Crystal; Space group; Functional; Remark; Energy of mixing from K2NaTiOF5 and Rb2NaTiOF5 in the I4mm structure [meV/atom]
TiNaKRbOF5; Imm2, No. 44; SevenNet-l3i5+D3(BJ) (machine-learned potential); doubtful: the cell and its end members may not have kept one structure; 1.444